Computed values

We ran DFT (r2SCAN) on CaFe2O4-type BaEr2O4 and found that its shear modulus is 68.5 GPa, its Young's modulus is 175 GPa, its Poisson ratio is 0.28, its density is 8.40 g/cm³, its hydrostatic bulk modulus is 132 GPa and its universal anisotropy index is 0.11. When cubic intermetallic SrAuAl (space group P213) is calculated with DFT (r2SCAN), the shear modulus is 17.3 GPa, the Young's modulus is 47.0 GPa, the Poisson ratio is 0.36, the density is 6.50 g/cm³, the hydrostatic bulk modulus is 55.2 GPa and the universal anisotropy index is 0.61.